First-principles data

formula; symmetry; method; magnetisation [T]; spin polarisation at Fermi level [%]
PaMn₂Na₂Se₆; C2/m; r²SCAN+rVV10; 0.39; 100
Ga₂RhV; Fm3̄m; DFT-r2SCAN; 0.55; 25